Simulation summary

Compound & Space group & Case & Method & Remark & ¹⁴N Fermi contact hyperfine constant [MHz] & Axial part b of the ¹⁴N hyperfine interaction (A∥ = a_iso + 2b) [MHz] \\
\hline
β-Si3N4 & P63/m & C on N's site next to Ge on Si's site, charge 0, spin 1/2, on the N site with 3 Si at a mean 1.73 Å, about Cs symmetry, nucleus: N with 2 Si at 1.72 Å and 1 Ge at 1.82 Å, 3.02 Å from the atom with the most spin, mean of 2 alike & r2SCAN on HSE06 geometries & in a test radical the isotropic part was over 25% off the all-electron value & 1.57 & 0.72 \\